Crystal  Space group  System  Functional  EA [eV]
(100) Al2GeMgO6 surface  C2/c, no. 15  7.9 Å slab  HISS  3.38